* clean rutile TiO₂(110) surface, surface Ti atom (bonded to H and 5 O; 1.0 Å below the adsorbate-free surface's top heavy atom) beside the adsorbed product of the step H2 → H* + H* (H2 dissociates at a bond to H), coverage 0.87 × 10¹⁴ cm⁻²: r²SCAN on r²SCAN+rVV10 geometries (remark: the product may have lower forms) Ti Bader charge (ground state) 2.21 e
* bare, unpassivated (001) surface of the C54 polymorph of TiSi₂, Ti atom (bonded to 4 I, and to 2 Si and 2 Ti of the surface) of intact adsorbed TiI4, coverage 0.64 × 10¹⁴ cm⁻²: r²SCAN on r²SCAN+rVV10 geometries (remark: the thin slab distorts; the surface is metastable, as it has a lower form; partly dissociated, with a bond stretched by over 18%) Ti Bader charge (ground state) 1.30 e, Ti Bader charge (core-hole state, incl. hole charge) 0.93 e, adsorbate's uptake of Bader electrons in response to core ionisation (overstates the charge transfer) 1.26